PBEsol on r2SCAN+rVV10 geometries predicts that a shorted MIM structure with TiC(001) plates and a (001)-oriented P4mm PbZr0.5Ti0.5O3 insulator (16 cation planes thick, ending in (Zr,Ti)O2 below and PbO above, ordered alloy, rock-salt TiC strained to fit the film, abrupt single-domain model, at the top electrode) (remark: the same calculation in r2SCAN+rVV10 missed its lab check; the electrode is strained by up to 7.7%; carriers spilled into the film in r2SCAN+rVV10, so barriers and fields reflect a pinned band edge, not the interface; includes any change in the interface's bonding) has a ΔΦ_B for electrons (P away from electrode − P toward electrode) of 1.52 eV.
rev-vdW-DF2 gives the band of the twist of SiH2 bonded to C and Si (mixed with the bend of SiH bonded to two Ge and Si; rock of CH3 bonded to Si; one mode per cell) at the reacting site after the step SiH3CH3(g) → SiH2CH3* + H* (at the two atoms of one dimer (bare Si and bare Si)) on clean Si0.25Ge0.75(001)(2×1) (lateral cell size 2.5 nm²) (remark: the product may have lower forms) a harmonic frequency of 588 cm^-1.
unimolecular rate theory on CCSD(T)//PBE0-D3(BJ) gives gaseous cyclo[C(CH2CH3)(SiCl3)CHCHCHCH] (10 Pa mixed with 100 Pa of N2) (remark: the same calculation in ωB97M-V missed its lab check on main-group rates; faster routes may be missing) a lg(k_upper / s⁻¹) at 400 °C, one-step unimolecular decomposition, sum over channels of -2.2.
r²SCAN predicts that an O atom (bonded to 1 In, 2 Ga and 1 Zn at 1.84 to 2.62 Å) in In-Ga-Zn oxide (amorphous, 3:2:1 metal atomic ratio) (quenched structure 3, no defects) (remark: such values missed their lab check; a learned potential made the glass; the sign means little, as η is near 1) has a ¹⁷O quadrupole coupling C_Q (eQV_zz/h) of 2.74 MHz and a quadrupole asymmetry parameter η of 0.98.
r²SCAN predicts that Co interstitial in a-Na2Si2O5 (midgap Fermi level) (remark: not checked against measurements; a learned potential made the glass) has an equilibrium charge state of 2 e.
rev-vdW-DF2//r2SCAN+rVV10 predicts that S-covered W(110) at a coverage of 1.2 S atoms/nm², starting from the clean surface (lateral cell area of 0.85 nm²) (remark: r2SCAN+rVV10 missed its lab check on level shifts) has a surface work function of 4.99 eV and a work function change relative to the unmodified surface of -0.01 eV.
HISS + transition-state theory with a kT/h prefactor predicts that an O vacancy near the interface of orthorhombic Hf0.5Zr0.5O2(100) on amorphous Al2O3 (1.3 Å into the amorphous Al2O3 from interface 1, total charge +1, reaction: H in the O vacancy → the vacancy + H on a nearby anion) (remark: one path at one site in one model; not checked against measurements) has a log10 of the ZPE-corrected forward rate constant in s⁻¹ at 125 °C of -17.4 and a log10 of the ZPE-corrected forward rate constant in s⁻¹ at 400 °C of -4.8.
HSE predicts that a Zr-for-Hf substitution neighboring a N-for-O substitution (Zr_{Hf}–N_{O}) in m-HfO2 (charge +2, spin 1/2, on the O site with 3 Hf at a mean 2.08 Å, about C1 symmetry, nucleus: N with 1 O at 1.38 Å, 1 Zr at 2.15 Å and 1 Hf at 2.24 Å, part of the defect and with the most spin) has a site-projected net spin of p character (PAW sphere) of 0.522 electrons.